[HSE06] hexagonal La2O3 (P-3m1), F on O's site next to N on O's site, charge -1, spin 1/2, on the O site with 6 La at a mean 2.73 Å and the O site with 4 La at a mean 2.39 Å, about Cs symmetry, nucleus: La with 7 O at 2.31 to 2.77 Å, 3.96 Å from the atom with the most spin (remark: hardly checked against measurements for such a metal; this charge is never the stable one; the defect's images may have set the spin's place; the orbital term is left out, and may be large; the isotropic part lacks core polarization): ¹³⁹La A-tensor principal component (smallest in magnitude) = 15.5 MHz, principal ¹³⁹La hyperfine coupling of second-largest magnitude = 15.6 MHz, largest-magnitude principal value of the ¹³⁹La hyperfine tensor = 16.7 MHz